Calculated properties

## orthorhombic Co5NiIr6 (space group Immm)
r2SCAN meta-GGA results
occupation n_3d per Co atom: 7.6
occupied Co 3d band centre relative to E_F: -2.97 eV
occupation n_3d per Ni atom: 8.7
occupied Ni 3d band centre relative to E_F: -2.37 eV
occupation n_5d per Ir atom: 8.0
occupied Ir 5d band centre relative to E_F: -3.56 eV

## tetragonal ScRu4Sn6 (space group I-42m)
r2SCAN meta-GGA results
occupation n_3d per Sc atom: 1.6
occupied Sc 3d band centre relative to E_F: -1.46 eV
occupation n_4d per Ru atom: 7.6
occupied Ru 4d band centre relative to E_F: -1.90 eV
occupation n_5s per Sn atom: 1.4
occupied Sn 5s band centre relative to E_F: -7.20 eV